Relaxed structures from a DFT study of these cases:
- the etch step (*Si)GeBr3 + Br2(g) → *SiBr + GeBr4(g) (Br2 breaking the last Ge-Si back bond) on Si(111), with one H on each top Si atom
- the etch step Br2(g) → Br (on a further Si) + Br (on a further Si), with the surface's Si-Si parted, and Si-H formed (the first reaction of Br2 near the Ge-Si back bond of (*Si)GeBr3) on Si(111), with one H on each top Si atom

They can include metastable forms, forms that only their symmetry keeps from distorting, and reference structures, such as a clean host or a free molecule. Many lattices were held, and may come from another functional. Learned potentials proposed many of the starting structures, and made any amorphous part.

A slab (5 Br, 1 Ge, 17 H and 54 Si atoms), relaxed in r2SCAN+rVV10 with the first 27 atoms held:
77
Lattice="11.531 0 0 -5.7655 9.9861 0 0 0 27.5" pbc="T T F"
H 1.922 1.11 6
H 5.765 1.11 6
H 9.609 1.11 6
H 0 4.438 6
H 3.844 4.438 6
H 7.687 4.438 6
H -1.922 7.767 6
H 1.922 7.767 6
H 5.766 7.767 6
Si 1.922 1.11 7.496
Si 5.765 1.11 7.496
Si 9.609 1.11 7.496
Si 0 4.438 7.496
Si 3.844 4.438 7.496
Si 7.687 4.438 7.496
Si -1.922 7.767 7.496
Si 1.922 7.767 7.496
Si 5.766 7.767 7.496
Si 0 0 8.28
Si 3.844 0 8.28
Si 7.687 0 8.28
Si -1.922 3.329 8.28
Si 1.922 3.329 8.28
Si 5.766 3.329 8.28
Si -3.844 6.657 8.28
Si 0 6.657 8.28
Si 3.844 6.657 8.28
Si 3.84 0.005 10.624
Si 7.688 0.002 10.627
Si 11.526 0.001 10.624
Si -1.919 3.327 10.622
Si 1.924 3.33 10.636
Si 5.765 3.327 10.636
Si 0.011 6.66 10.623
Si 3.847 6.658 10.636
Si 7.686 6.65 10.622
Si 0 2.22 11.414
Si 3.844 2.221 11.437
Si 7.692 2.22 11.415
Si 1.93 5.546 11.434
Si 5.765 5.543 11.432
Si -1.912 5.55 11.383
Si -3.847 8.871 11.384
Si -0.005 8.881 11.395
Si 3.844 8.877 11.421
Si -1.905 5.562 13.715
Si -3.845 8.862 13.716
Si -0.015 8.883 13.733
Si 0 2.22 13.764
Si 3.844 2.187 13.807
Si 7.697 2.222 13.764
Si 1.907 5.565 13.802
Si 5.795 5.554 13.801
Si 3.842 8.878 13.775
Si 1.9 1.072 14.513
Si 5.792 1.097 14.535
Si 9.614 1.111 14.532
Si -0.016 4.439 14.53
Si 3.848 4.433 14.507
Si 7.738 4.443 14.514
Si -1.929 7.768 14.502
Si 1.899 7.799 14.524
Si 5.775 7.783 14.534
H 1.855 0.973 15.995
H 5.827 1.053 16.022
H 9.613 1.117 16.026
H -0.067 4.464 16.021
H 7.839 4.484 15.997
H -1.952 7.749 15.993
H 5.832 7.815 16.024
H 1.826 7.856 16.008
Ge 3.88 4.437 16.933
Br 2.195 3.113 17.903
Br 5.834 3.66 17.883
Br 3.551 6.517 17.896
Br 3.874 0.435 18.221
Br -0.362 8.69 18.412

A slab (5 Br, 1 Ge, 17 H and 54 Si atoms), relaxed in r2SCAN+rVV10 with the first 27 atoms held:
77
Lattice="11.531 0 0 -5.7655 9.9861 0 0 0 27.5" pbc="T T F"
H 1.922 1.11 6
H 5.765 1.11 6
H 9.609 1.11 6
H 0 4.438 6
H 3.844 4.438 6
H 7.687 4.438 6
H -1.922 7.767 6
H 1.922 7.767 6
H 5.766 7.767 6
Si 1.922 1.11 7.496
Si 5.765 1.11 7.496
Si 9.609 1.11 7.496
Si 0 4.438 7.496
Si 3.844 4.438 7.496
Si 7.687 4.438 7.496
Si -1.922 7.767 7.496
Si 1.922 7.767 7.496
Si 5.766 7.767 7.496
Si 0 0 8.28
Si 3.844 0 8.28
Si 7.687 0 8.28
Si -1.922 3.329 8.28
Si 1.922 3.329 8.28
Si 5.766 3.329 8.28
Si -3.844 6.657 8.28
Si 0 6.657 8.28
Si 3.844 6.657 8.28
Si 3.843 0.008 10.623
Si 7.692 0.003 10.628
Si 11.525 0.003 10.626
Si 1.923 3.329 10.635
Si 5.765 3.33 10.636
Si 9.609 3.323 10.623
Si 0.008 6.657 10.621
Si 3.844 6.66 10.636
Si 7.679 6.657 10.622
Si 0 2.221 11.419
Si 3.844 2.224 11.436
Si 7.688 2.221 11.423
Si -1.922 5.549 11.371
Si 1.926 5.546 11.431
Si 5.762 5.547 11.434
Si -3.844 8.879 11.387
Si -0.002 8.878 11.388
Si 3.844 8.877 11.428
Si -1.924 5.54 13.701
Si -3.848 8.884 13.723
Si 0.001 8.884 13.726
Si -0.002 2.221 13.772
Si 3.843 2.2 13.804
Si 7.689 2.22 13.776
Si 1.9 5.561 13.796
Si 5.784 5.562 13.801
Si 3.845 8.879 13.784
Si -1.924 7.76 14.441
Si 1.908 1.093 14.534
Si 5.779 1.093 14.538
Si 9.611 1.113 14.54
Si -0.03 4.443 14.523
Si 3.841 4.443 14.514
Si 7.715 4.443 14.526
Si 1.905 7.79 14.531
Si 5.784 7.79 14.538
H 1.881 1.016 16.018
H 5.802 1.017 16.023
H 9.613 1.117 16.034
H -0.119 4.49 16.009
H 7.805 4.489 16.012
H -1.933 7.668 15.955
H 1.829 7.832 16.017
H 5.865 7.835 16.024
Ge 3.826 4.454 16.93
Br -2.007 8.977 17.682
Br 1.982 3.393 17.839
Br 5.666 3.404 17.859
Br 3.81 6.576 17.857
Br 3.676 0.205 19.67

A slab (5 Br, 1 Ge, 17 H and 54 Si atoms), relaxed in r2SCAN+rVV10 with the first 27 atoms held:
77
Lattice="11.531 0 0 -5.7655 9.9861 0 0 0 27.5" pbc="T T F"
H 1.922 1.11 6
H 5.765 1.11 6
H 9.609 1.11 6
H 0 4.438 6
H 3.844 4.438 6
H 7.687 4.438 6
H -1.922 7.767 6
H 1.922 7.767 6
H 5.766 7.767 6
Si 1.922 1.11 7.496
Si 5.765 1.11 7.496
Si 9.609 1.11 7.496
Si 0 4.438 7.496
Si 3.844 4.438 7.496
Si 7.687 4.438 7.496
Si -1.922 7.767 7.496
Si 1.922 7.767 7.496
Si 5.766 7.767 7.496
Si 0 0 8.28
Si 3.844 0 8.28
Si 7.687 0 8.28
Si -1.922 3.329 8.28
Si 1.922 3.329 8.28
Si 5.766 3.329 8.28
Si -3.844 6.657 8.28
Si 0 6.657 8.28
Si 3.844 6.657 8.28
Si 0 0.003 10.626
Si 3.842 0.003 10.621
Si 7.694 0.002 10.615
Si -1.919 3.329 10.629
Si 1.922 3.327 10.636
Si 5.763 3.332 10.637
Si 0.004 6.648 10.622
Si 3.844 6.655 10.637
Si 7.679 6.655 10.628
Si 0.001 2.218 11.427
Si 3.844 2.219 11.43
Si 7.688 2.218 11.407
Si 1.926 5.543 11.434
Si 5.763 5.546 11.449
Si -1.927 5.552 11.401
Si -3.842 8.875 11.399
Si 0.006 8.873 11.361
Si 3.844 8.877 11.408
Si -1.923 5.567 13.746
Si -3.833 8.872 13.738
Si 0.006 8.867 13.681
Si 0.001 2.218 13.781
Si 3.846 2.189 13.795
Si 7.69 2.194 13.756
Si 1.899 5.556 13.801
Si 5.776 5.565 13.828
Si 3.843 8.874 13.754
Si 1.914 1.083 14.535
Si 5.779 1.064 14.51
Si 9.613 1.1 14.53
Si -0.032 4.44 14.534
Si 3.835 4.426 14.52
Si 7.712 4.416 14.501
Si -1.896 7.79 14.498
Si 1.909 7.79 14.517
Si 5.773 7.806 14.537
H 1.917 1.01 16.023
H 5.798 0.953 15.994
H 9.598 1.095 16.024
H 7.782 4.31 16.009
H -0.11 4.484 16.019
H 1.838 7.846 16.004
H -1.795 7.873 15.98
H 5.772 7.914 16.018
Ge 3.808 4.395 16.939
Br 7.83 6.126 17.328
Br 5.56 3.194 17.868
Br 1.921 3.417 17.861
Br 3.906 6.505 17.883
Br -3.702 8.136 18.496

A slab (5 Br, 1 Ge, 17 H and 54 Si atoms), relaxed in r2SCAN+rVV10 with the first 27 atoms held:
77
Lattice="11.531 0 0 -5.7655 9.9861 0 0 0 27.5" pbc="T T F"
H 1.922 1.11 6
H 5.765 1.11 6
H 9.609 1.11 6
H 0 4.438 6
H 3.844 4.438 6
H 7.687 4.438 6
H -1.922 7.767 6
H 1.922 7.767 6
H 5.766 7.767 6
Si 1.922 1.11 7.496
Si 5.765 1.11 7.496
Si 9.609 1.11 7.496
Si 0 4.438 7.496
Si 3.844 4.438 7.496
Si 7.687 4.438 7.496
Si -1.922 7.767 7.496
Si 1.922 7.767 7.496
Si 5.766 7.767 7.496
Si 0 0 8.28
Si 3.844 0 8.28
Si 7.687 0 8.28
Si -1.922 3.329 8.28
Si 1.922 3.329 8.28
Si 5.766 3.329 8.28
Si -3.844 6.657 8.28
Si 0 6.657 8.28
Si 3.844 6.657 8.28
Si -0.003 0.004 10.625
Si 3.849 0.005 10.622
Si 7.69 0.001 10.623
Si 1.923 3.326 10.636
Si 5.768 3.33 10.636
Si 9.609 3.326 10.628
Si 0.004 6.648 10.622
Si 3.845 6.656 10.636
Si 7.682 6.658 10.623
Si 0 2.219 11.423
Si 3.848 2.222 11.431
Si 7.689 2.216 11.42
Si -1.926 5.55 11.392
Si 1.927 5.542 11.433
Si 5.765 5.548 11.435
Si -3.839 8.882 11.384
Si 0.003 8.867 11.383
Si 3.843 8.877 11.414
Si -1.932 5.559 13.729
Si -3.83 8.886 13.716
Si -0.003 8.856 13.715
Si -0.001 2.221 13.777
Si 3.853 2.191 13.798
Si 7.69 2.213 13.771
Si 1.901 5.553 13.801
Si 5.796 5.566 13.805
Si 3.844 8.878 13.764
Si 1.915 1.094 14.533
Si 5.786 1.064 14.515
Si 9.611 1.106 14.534
Si -0.038 4.445 14.525
Si 3.853 4.438 14.499
Si 7.715 4.429 14.538
Si -1.925 7.772 14.502
Si 1.915 7.782 14.529
Si 5.789 7.806 14.511
H 1.918 1.028 16.023
H 5.795 0.952 15.998
H 9.608 1.101 16.029
H 7.776 4.437 16.026
H -0.125 4.484 16.009
H -1.92 7.792 15.993
H 1.865 7.814 16.02
H 5.854 7.892 15.993
Ge 3.877 4.405 16.921
Br 5.554 3.126 17.858
Br 1.921 3.627 17.883
Br 4.156 6.531 17.888
Br 7.281 6.475 18.287
Br -1.972 6.15 18.571

A slab (5 Br, 1 Ge, 17 H and 54 Si atoms), relaxed in r2SCAN+rVV10 with the first 27 atoms held:
77
Lattice="11.531 0 0 -5.7655 9.9861 0 0 0 27.5" pbc="T T F"
H 1.922 1.11 6
H 5.765 1.11 6
H 9.609 1.11 6
H 0 4.438 6
H 3.844 4.438 6
H 7.687 4.438 6
H -1.922 7.767 6
H 1.922 7.767 6
H 5.766 7.767 6
Si 1.922 1.11 7.496
Si 5.765 1.11 7.496
Si 9.609 1.11 7.496
Si 0 4.438 7.496
Si 3.844 4.438 7.496
Si 7.687 4.438 7.496
Si -1.922 7.767 7.496
Si 1.922 7.767 7.496
Si 5.766 7.767 7.496
Si 0 0 8.28
Si 3.844 0 8.28
Si 7.687 0 8.28
Si -1.922 3.329 8.28
Si 1.922 3.329 8.28
Si 5.766 3.329 8.28
Si -3.844 6.657 8.28
Si 0 6.657 8.28
Si 3.844 6.657 8.28
Si 3.846 0.009 10.628
Si 1.928 3.329 10.637
Si 5.765 3.33 10.637
Si 9.608 3.322 10.616
Si 0.006 6.657 10.622
Si 3.843 6.658 10.636
Si 7.679 6.659 10.622
Si 1.924 9.984 10.628
Si 5.765 9.982 10.628
Si 0.001 2.218 11.405
Si 7.691 2.218 11.408
Si -1.924 5.545 11.361
Si 1.925 5.546 11.433
Si 5.762 5.547 11.434
Si -3.836 8.879 11.403
Si -0.002 8.876 11.399
Si 3.845 8.876 11.428
Si 3.847 2.223 11.451
Si -1.931 5.547 13.682
Si -3.824 8.868 13.748
Si -0.006 8.872 13.739
Si -0.018 2.231 13.754
Si 3.858 2.205 13.831
Si 7.691 2.221 13.754
Si 1.898 5.563 13.798
Si 5.785 5.563 13.801
Si 3.847 8.876 13.783
Si 1.897 1.101 14.501
Si 5.801 1.086 14.538
Si 9.606 1.112 14.529
Si -0.042 4.449 14.509
Si 7.717 4.438 14.517
Si 3.839 4.455 14.529
Si -1.91 7.734 14.497
Si 1.907 7.789 14.537
Si 5.788 7.792 14.535
H 5.897 1.035 16.019
H 1.775 1.094 16.011
H 9.612 1.131 16.024
H -0.151 4.484 15.993
H 7.801 4.468 16.005
H -1.888 7.606 15.979
H 1.843 7.821 16.024
H 5.864 7.835 16.021
Ge 3.824 4.505 16.952
Br 3.337 0.145 17.317
Br 5.602 3.364 17.895
Br 1.906 3.59 17.877
Br 3.919 6.633 17.868
Br -0.68 9.124 18.472

A slab (5 Br, 1 Ge, 17 H and 54 Si atoms), relaxed in r2SCAN+rVV10 with the first 27 atoms held:
77
Lattice="11.531 0 0 -5.7655 9.9861 0 0 0 27.5" pbc="T T F"
H 1.922 1.11 6
H 5.765 1.11 6
H 9.609 1.11 6
H 0 4.438 6
H 3.844 4.438 6
H 7.687 4.438 6
H -1.922 7.767 6
H 1.922 7.767 6
H 5.766 7.767 6
Si 1.922 1.11 7.496
Si 5.765 1.11 7.496
Si 9.609 1.11 7.496
Si 0 4.438 7.496
Si 3.844 4.438 7.496
Si 7.687 4.438 7.496
Si -1.922 7.767 7.496
Si 1.922 7.767 7.496
Si 5.766 7.767 7.496
Si 0 0 8.28
Si 3.844 0 8.28
Si 7.687 0 8.28
Si -1.922 3.329 8.28
Si 1.922 3.329 8.28
Si 5.766 3.329 8.28
Si -3.844 6.657 8.28
Si 0 6.657 8.28
Si 3.844 6.657 8.28
Si 1.935 3.339 10.628
Si 5.762 3.34 10.631
Si 9.589 3.344 10.604
Si 3.836 6.653 10.634
Si 7.67 6.653 10.617
Si -1.843 9.961 10.643
Si 1.865 9.955 10.64
Si 5.754 9.972 10.61
Si 0.006 6.713 10.651
Si -0.003 2.217 11.336
Si -3.815 8.897 11.316
Si 3.845 2.206 11.412
Si 7.686 2.205 11.368
Si 1.91 5.546 11.43
Si -1.919 5.566 11.362
Si 3.821 8.884 11.381
Si 5.751 5.551 11.451
Si 0.01 8.865 11.664
Si -0.297 2.377 13.639
Si -3.819 8.786 13.625
Si 7.678 2.239 13.694
Si -1.982 5.574 13.684
Si 3.833 8.86 13.711
Si 3.965 2.246 13.775
Si 1.914 5.534 13.793
Si 5.759 5.569 13.827
H 1.007 1.765 14.308
Si 0.013 8.841 14.268
Si 9.532 1.072 14.519
Si 7.691 4.429 14.524
Si -0.082 4.516 14.512
Si 5.777 7.831 14.488
Si 2.293 0.863 14.6
Si 5.849 1.157 14.621
Si 3.834 4.442 14.612
Si -1.999 7.704 14.614
Si 2.021 7.708 14.65
H 9.578 1.138 16.007
H 5.906 1.558 16.04
H -0.222 4.407 15.985
H 7.756 4.402 16.015
H -2.427 7.509 16.021
H 5.893 8.003 15.954
H 2.394 7.538 16.075
Br 2.071 0.784 16.784
Br -0.026 8.822 17.009
Ge 3.851 4.521 17.071
Br 4.887 6.416 17.891
Br 1.724 4.635 17.954
Br 4.925 2.814 18.181

A slab (5 Br, 1 Ge, 17 H and 54 Si atoms), relaxed in r2SCAN+rVV10 with the first 27 atoms held:
77
Lattice="11.531 0 0 -5.7655 9.9861 0 0 0 27.5" pbc="T T F"
H 1.922 1.11 6
H 5.765 1.11 6
H 9.609 1.11 6
H 0 4.438 6
H 3.844 4.438 6
H 7.687 4.438 6
H -1.922 7.767 6
H 1.922 7.767 6
H 5.766 7.767 6
Si 1.922 1.11 7.496
Si 5.765 1.11 7.496
Si 9.609 1.11 7.496
Si 0 4.438 7.496
Si 3.844 4.438 7.496
Si 7.687 4.438 7.496
Si -1.922 7.767 7.496
Si 1.922 7.767 7.496
Si 5.766 7.767 7.496
Si 0 0 8.28
Si 3.844 0 8.28
Si 7.687 0 8.28
Si -1.922 3.329 8.28
Si 1.922 3.329 8.28
Si 5.766 3.329 8.28
Si -3.844 6.657 8.28
Si 0 6.657 8.28
Si 3.844 6.657 8.28
Si 3.84 0.005 10.623
Si 7.689 0.001 10.627
Si 11.526 0.001 10.625
Si -1.92 3.327 10.623
Si 1.923 3.328 10.636
Si 5.765 3.326 10.636
Si 0.011 6.659 10.623
Si 3.847 6.658 10.636
Si 7.686 6.65 10.622
Si -0.001 2.219 11.416
Si 3.843 2.22 11.436
Si 7.691 2.219 11.418
Si 1.93 5.546 11.433
Si 5.765 5.543 11.431
Si -1.911 5.55 11.382
Si -3.847 8.87 11.385
Si -0.004 8.881 11.392
Si 3.844 8.877 11.423
Si -1.905 5.561 13.714
Si -3.845 8.861 13.718
Si -0.015 8.883 13.729
Si -0.001 2.218 13.767
Si 3.843 2.186 13.807
Si 7.695 2.221 13.768
Si 1.906 5.565 13.801
Si 5.794 5.554 13.799
Si 3.841 8.876 13.777
Si 1.9 1.071 14.515
Si 5.789 1.094 14.537
Si 9.612 1.109 14.535
Si -0.017 4.438 14.53
Si 3.847 4.433 14.504
Si 7.738 4.444 14.512
Si -1.927 7.768 14.5
Si 1.897 7.799 14.525
Si 5.775 7.782 14.534
H 1.863 0.972 15.998
H 5.819 1.042 16.024
H 9.611 1.112 16.03
H -0.068 4.464 16.021
H 7.84 4.489 15.995
H -1.942 7.753 15.991
H 5.831 7.813 16.024
H 1.819 7.855 16.009
Ge 3.886 4.439 16.929
Br 2.208 3.115 17.914
Br 5.847 3.66 17.865
Br 3.56 6.518 17.894
Br 3.868 0.453 18.262
Br -0.422 8.664 18.495

A slab (5 Br, 1 Ge, 17 H and 54 Si atoms), relaxed in r2SCAN+rVV10 with the first 27 atoms held:
77
Lattice="11.531 0 0 -5.7655 9.9861 0 0 0 27.5" pbc="T T F"
H 1.922 1.11 6
H 5.765 1.11 6
H 9.609 1.11 6
H 0 4.438 6
H 3.844 4.438 6
H 7.687 4.438 6
H -1.922 7.767 6
H 1.922 7.767 6
H 5.766 7.767 6
Si 1.922 1.11 7.496
Si 5.765 1.11 7.496
Si 9.609 1.11 7.496
Si 0 4.438 7.496
Si 3.844 4.438 7.496
Si 7.687 4.438 7.496
Si -1.922 7.767 7.496
Si 1.922 7.767 7.496
Si 5.766 7.767 7.496
Si 0 0 8.28
Si 3.844 0 8.28
Si 7.687 0 8.28
Si -1.922 3.329 8.28
Si 1.922 3.329 8.28
Si 5.766 3.329 8.28
Si -3.844 6.657 8.28
Si 0 6.657 8.28
Si 3.844 6.657 8.28
Si 0.002 0 10.622
Si 3.844 0.003 10.629
Si -1.92 3.33 10.621
Si 1.925 3.329 10.636
Si 5.763 3.328 10.634
Si 0.009 6.654 10.628
Si 3.842 6.656 10.633
Si 7.686 6.655 10.627
Si 1.922 9.985 10.621
Si -0.001 2.219 11.404
Si 3.845 2.22 11.438
Si 7.691 2.216 11.398
Si 1.929 5.543 11.446
Si 5.761 5.547 11.426
Si -1.916 5.55 11.396
Si -3.843 8.874 11.404
Si 0 8.875 11.401
Si 3.845 8.879 11.402
Si -0.007 2.217 13.748
Si 7.696 2.216 13.738
Si -1.915 5.553 13.736
Si -3.841 8.871 13.749
Si -0.002 8.873 13.743
Si 3.843 8.885 13.746
Si 3.846 2.188 13.809
Si 1.906 5.554 13.821
Si 5.785 5.56 13.79
Si 1.895 1.094 14.528
Si 5.799 1.094 14.526
Si 9.608 1.111 14.521
Si -0.024 4.422 14.537
Si 3.856 4.43 14.521
Si 7.712 4.43 14.498
Si -1.92 7.765 14.518
Si 1.924 7.794 14.529
Si 5.762 7.79 14.526
H 1.838 1.063 16.016
H 5.86 1.064 16.014
H 9.603 1.112 16.015
H -0.087 4.394 16.026
H 7.759 4.417 15.982
H -1.918 7.759 16.013
H 5.76 7.832 16.016
H 1.92 7.863 16.017
Ge 3.877 4.387 16.969
Br 3.838 2.28 17.928
Br 2.092 5.497 17.933
Br 5.752 5.388 17.963
Br 8.339 3.604 18.583
Br -1.095 2.672 18.874

A slab (5 Br, 1 Ge, 17 H and 54 Si atoms), relaxed in r2SCAN+rVV10 with the first 27 atoms held:
77
Lattice="11.531 0 0 -5.7655 9.9861 0 0 0 27.5" pbc="T T F"
H 1.922 1.11 6
H 5.765 1.11 6
H 9.609 1.11 6
H 0 4.438 6
H 3.844 4.438 6
H 7.687 4.438 6
H -1.922 7.767 6
H 1.922 7.767 6
H 5.766 7.767 6
Si 1.922 1.11 7.496
Si 5.765 1.11 7.496
Si 9.609 1.11 7.496
Si 0 4.438 7.496
Si 3.844 4.438 7.496
Si 7.687 4.438 7.496
Si -1.922 7.767 7.496
Si 1.922 7.767 7.496
Si 5.766 7.767 7.496
Si 0 0 8.28
Si 3.844 0 8.28
Si 7.687 0 8.28
Si -1.922 3.329 8.28
Si 1.922 3.329 8.28
Si 5.766 3.329 8.28
Si -3.844 6.657 8.28
Si 0 6.657 8.28
Si 3.844 6.657 8.28
Si 3.844 0.007 10.623
Si 7.692 0.002 10.628
Si 11.526 0.002 10.627
Si 1.923 3.328 10.636
Si 5.766 3.328 10.636
Si 9.609 3.32 10.623
Si 0.008 6.655 10.621
Si 3.844 6.659 10.636
Si 7.681 6.656 10.621
Si 0.001 2.219 11.423
Si 3.845 2.222 11.436
Si 7.688 2.219 11.423
Si -1.921 5.547 11.371
Si 1.927 5.545 11.432
Si 5.763 5.546 11.431
Si -3.842 8.877 11.386
Si -0.001 8.876 11.386
Si 3.844 8.876 11.429
Si -1.922 5.536 13.7
Si -3.846 8.88 13.722
Si 0.002 8.88 13.722
Si 0 2.217 13.776
Si 3.845 2.197 13.804
Si 7.69 2.218 13.776
Si 1.902 5.561 13.798
Si 5.785 5.559 13.797
Si 3.844 8.877 13.785
Si -1.921 7.756 14.44
Si 1.911 1.087 14.535
Si 5.781 1.088 14.535
Si 9.611 1.11 14.542
Si -0.027 4.441 14.525
Si 3.843 4.44 14.511
Si 7.716 4.441 14.526
Si 1.904 7.788 14.535
Si 5.784 7.787 14.534
H 1.892 1.006 16.02
H 5.803 1.009 16.02
H 9.612 1.114 16.036
H -0.117 4.489 16.01
H 7.804 4.488 16.012
H -1.925 7.665 15.953
H 1.823 7.832 16.021
H 5.865 7.832 16.02
Ge 3.838 4.443 16.927
Br -1.875 8.963 17.689
Br 1.997 3.386 17.845
Br 5.675 3.381 17.848
Br 3.837 6.564 17.856
Br 3.936 0.165 19.69

A slab (5 Br, 1 Ge, 17 H and 54 Si atoms), relaxed in r2SCAN+rVV10 with the first 27 atoms held:
77
Lattice="11.531 0 0 -5.7655 9.9861 0 0 0 27.5" pbc="T T F"
H 1.922 1.11 6
H 5.765 1.11 6
H 9.609 1.11 6
H 0 4.438 6
H 3.844 4.438 6
H 7.687 4.438 6
H -1.922 7.767 6
H 1.922 7.767 6
H 5.766 7.767 6
Si 1.922 1.11 7.496
Si 5.765 1.11 7.496
Si 9.609 1.11 7.496
Si 0 4.438 7.496
Si 3.844 4.438 7.496
Si 7.687 4.438 7.496
Si -1.922 7.767 7.496
Si 1.922 7.767 7.496
Si 5.766 7.767 7.496
Si 0 0 8.28
Si 3.844 0 8.28
Si 7.687 0 8.28
Si -1.922 3.329 8.28
Si 1.922 3.329 8.28
Si 5.766 3.329 8.28
Si -3.844 6.657 8.28
Si 0 6.657 8.28
Si 3.844 6.657 8.28
Si 3.843 0.004 10.621
Si 7.691 0.005 10.628
Si 11.527 0.002 10.626
Si 1.921 3.328 10.633
Si 5.769 3.331 10.633
Si 9.607 3.327 10.625
Si 0.006 6.654 10.623
Si 3.845 6.66 10.635
Si 7.683 6.655 10.623
Si -0.004 2.222 11.415
Si 3.846 2.224 11.42
Si 7.688 2.22 11.428
Si -1.92 5.549 11.391
Si 1.929 5.546 11.43
Si 5.763 5.546 11.434
Si -3.844 8.875 11.387
Si 0 8.875 11.385
Si 3.845 8.879 11.425
Si -1.921 5.562 13.727
Si -3.84 8.872 13.721
Si -0.009 8.872 13.719
Si -0.005 2.223 13.765
Si 3.846 2.191 13.782
Si 7.689 2.221 13.782
Si 1.901 5.562 13.797
Si 5.789 5.565 13.803
Si 3.844 8.878 13.78
Si 1.908 1.089 14.503
Si 5.776 1.081 14.526
Si 9.612 1.111 14.54
Si -0.026 4.442 14.528
Si 3.845 4.431 14.493
Si 7.719 4.445 14.533
Si -1.924 7.773 14.507
Si 1.903 7.792 14.527
Si 5.782 7.794 14.539
H 1.899 1.014 15.987
H 5.765 0.999 16.013
H 9.622 1.114 16.035
H -0.084 4.474 16.017
H 7.793 4.489 16.02
H -1.925 7.779 16
H 1.831 7.833 16.014
H 5.855 7.836 16.027
Ge 3.861 4.403 16.919
Br 2.035 3.292 17.886
Br 5.699 3.369 17.874
Br 3.801 6.503 17.885
Br 2.211 0.208 18.656
Br -3.826 7.928 19.039
